Experimentally, BP (F-43m) has a band gap of 2.0 eV (zinc blende). At the GW (G0W0 from r2SCAN) level, zinc-blende BP [F-43m] shows a theoretical band gap of 2.15 eV.